{"compound": "amorphous HfO2 with 6.7 F per nm²", "system": "reaction MoO2Cl2 → MoO2Cl* + Cl* at a full inhibitor layer of (dimethylamino)trimethylsilane (bound by SiMe3(NMe2) + F* → C2H6N* + SiC3H9F; 2.5 per nm²), 1.19 nm² cell", "method": "HSE06-D3(BJ)//r2SCAN+rVV10", "remark": "not checked against measurements; from a constrained structure, not a true saddle; one patch of a glass that a learned potential made; the slab has a lower form", "TS energy relative to separated reactants [eV]": -0.97, "energy barrier with respect to the adsorbed state [eV]": 0.41, "ΔETS, inhibited minus uninhibited surface, each at its best site [eV]": 0.09}
{"compound": "amorphous SiO2 with 4.1 OH per nm²", "system": "Mo(CO)6 adsorbed on a full inhibitor layer of (dimethylamino)dimethyl(octyl)silane (bound by SiMe2(nOct)(NMe2) + H* → SiC10H23* + C2H7N; 2.8 per nm²), 1.45 nm² cell", "method": "transition-state theory on optB88-vdW//r2SCAN+rVV10", "remark": "not checked against measurements; one patch of a glass that a learned potential made; the slab has a lower form; with estimated vibrations", "Arrhenius activation energy for molecular desorption (250 °C) [eV]": 0.87, "log10(k_des/s⁻¹) for molecular desorption at 150 °C": 6.1, "log10(k_des/s⁻¹) for molecular desorption at 250 °C": 8.1, "log10(k_des/s⁻¹) for molecular desorption at 350 °C": 9.4}
{"compound": "clean W(110)", "system": "reaction Hf(NMe2)4 → C8H23HfN4* + H* (by C-H scission; Hf(NMe2)4 = tetrakis(dimethylamido)hafnium) at a full inhibitor layer of (dimethylamino)dimethyl(3,3,3-trifluoropropyl)silane (bound by SiMe2(C2H4CF3)(NMe2) → SiC6H13NF3* + CH3*; 1.3 per nm²), lateral cell area 1.48 nm², under 10 Pa of gas", "method": "transition-state theory on r2SCAN+rVV10", "remark": "not checked against measurements; an unconfirmed saddle; the inhibitors move aside, over an unknown barrier; with estimated vibrations", "Arrhenius activation energy for reaction from the adsorbed state (250 °C) [eV]": 0.39, "base-10 logarithm of the Arrhenius A factor for reaction from the adsorbed precursor state in s⁻¹ at 250 °C": 8.5, "log10 of the first-order rate constant for reaction of the adsorbed species, in s⁻¹, at 250 °C": 4.8, "log10 of the backward rate constant (s⁻¹) at 250 °C": 5.9, "log10 of the probability of reaction per gas-surface collision at 250 °C": -4.6}
{"compound": "clean (100) surface of TiN", "system": "reaction Mo(cht)(CO)3 → Mo(cht)(CO)2* + CO* (and then CO leaves to the gas; Mo(cht)(CO)3 = tricarbonyl(cycloheptatriene)molybdenum) at a full inhibitor layer of ethanol (bound by EtOH → C2H5O* + ½ H2; 6.7 per nm²), lateral cell area 1.78 nm², under 10 Pa of gas", "method": "transition-state theory on r2SCAN+rVV10", "remark": "not checked against measurements; a higher saddle may lie on the way; from a constrained structure, not a true saddle; with estimated vibrations", "log10 of the backward rate constant (s⁻¹) at 250 °C": 6.2, "log10 of the probability of reaction per gas-surface collision at 250 °C": -24.9}